At the DFT-r2SCAN level, amorphous La57Mg43 oxide (remark: a learned potential made the glass) shows a total dielectric constant (electronic + ionic) of 21.4.